In2 O5 Si1 (Pnma) was studied in DFT (r2SCAN), where its formation energy equals -2.25 eV per atom. Within DFT (r2SCAN), Au2 Ta1 (P4/nmm) (no spin) is found to have a formation energy of -0.10 eV per atom.